We ran PET-OMat-S (machine-learned potential) on a Ta dopant on a Nb site (next to 13 Nb and 1 Pd) in Nb2Pd (space group No. 129) (1-in-16 replacement) and found that its energy of substitution is -0.03 eV.

We ran LDA on a Cl dopant on an O site in niobium monoxide (space group No. 221) (1-in-12 replacement) (remark: doubtful: it includes the strain energy of another functional's geometry) and found that its energy of substitution is 5.28 eV.

When a Sn dopant on a Ga site (site 3 of 4) in Mg2ZnGa9 (space group No. 123) (1-in-18 replacement) is calculated with MS-B86bl (remark: doubtful: it includes the strain energy of another functional's geometry), the energy of substitution is 0.36 eV.

When a Ge dopant on an As site in HfTiAsP (space group No. 164) (1-in-8 replacement) is calculated with PBEsol, the energy of substitution is 1.00 eV.

When a Zn dopant on a Ni site in LaNi2Al5 (space group No. 71) (1-in-8 replacement) is calculated with r²SCAN, the energy of substitution is 1.33 eV.

We ran r2SCAN+rVV10 on an I dopant on a Te site (6-fold site) in GeAs2Te4 (space group No. 166) (1-in-16 replacement) and found that its energy of substitution is 0.12 eV.

We ran PET-OMat-S (machine-learned potential) on a Pd dopant on a Ge site in alpha-quartz germanium dioxide (space group No. 152) (1-in-9 replacement) and found that its energy of substitution is 6.70 eV.

When a Sn dopant on an Al site (12-fold site) in Mn2CoAl3 (space group No. 123) (1-in-12 replacement) is calculated with LDA (remark: doubtful: it includes the strain energy of another functional's geometry), the energy of substitution is 1.30 eV.